Computed values

an orthorhombic Pb₆CdTeO₁₀(001) slab (C222₁) (Pb-terminated, with a half-occupied layer of O and O beneath, from the bulk band edges) was studied in HSE06, where its ionization energy equals 5.81 eV.